When an O atom (bonded to 2 In and 1 Ga at 1.84 to 2.17 Å) in melt-quenched amorphous InGaZnO4 (quench rate 270 K/ps) (quenched sample no. 6, free of defects) is calculated with r2SCAN with semicore states (remark: such values missed their lab check; a learned potential made the glass), the quadrupole coupling C_Q of ¹⁷O is 4.81 MHz.